DFT results

Compound; System; Functional; Remark; Result
Ta2O5 with an amorphous structure; reaction Ta-O + NH3 → Ta-NH2 + H-O of one molecule with one Ta-O bond, for cleavage of one 2.04 Å bond selected for a low transition-state energy, where the attacked Ta has 6 O neighbors and the departing O has 2 Ta neighbors, with an Ta–O–Ta angle of 159°; transition-state theory on r2SCAN+rVV10; "not checked against measurements; a learned potential made the glass; other bonds change too; the search is unsure in glasses with a metal; rough, as the saddle's unstable mode wasn't resolved; the attacked bond doesn't fully break; a higher saddle may lie on the way; no tunnelling or back reaction"; "log10 of the rate constant in s⁻¹ (once the molecule is beside the bond, 400 °C) 8.2; log10 of the rate constant in s⁻¹ (once the molecule is beside the bond, 900 °C) 10.3"
gas-phase reaction InMe2(OPh) → InMe2 + OPh; -; ωB97M(2)//PBE0-D3(BJ); not checked against measurements; bond dissociation enthalpy at 298 K 290.8 kJ/mol